Computed values

compound & symmetry & method & real dielectric function ε_1(633 nm) & Im(ε) at 633 nm \\
\hline
Au3Bi2Sb2 & C2/m & r²SCAN+rVV10 & -13 & 20 \\
Nb12IrSn3 & Pmmm & DFT (r2SCAN) & -6.9 & 32 \\
La4PdS7 & C2/m, monoclinic & DFT (r2SCAN) & 7.5 & 1.9 \\
NiPdPtGa & F-43m & DFT (r2SCAN) & -0.22 & 13 \\
Y4ZnAl3 & P4/mmm, tetragonal & DFT (r2SCAN) & -1.8 & 31 \\
Sc3Ni20P6 & Fm-3m, cubic & DFT (r2SCAN) & 3.3 & 20 \\
La2Ru2Si2B & C2/m, monoclinic & DFT (r2SCAN) & 9.5 & 14 \\
Ca2GaSi3 & Fmmm, orthorhombic & DFT (r2SCAN) & -2.3 & 5.5 \\
Pd8CuBi2 & C2/m, monoclinic & DFT (r2SCAN) & -7.3 & 18 \\
La2Cu5Si3 & Ibam, orthorhombic & DFT (r2SCAN) & -2.5 & 10 \\
YSc6S8 & Fm-3m, cubic & DFT (r2SCAN) & -1.8 & 1.4 \\
Sr6Sn2NSe & Fm-3m, cubic & r²SCAN+rVV10 & 12 & 5.0 \\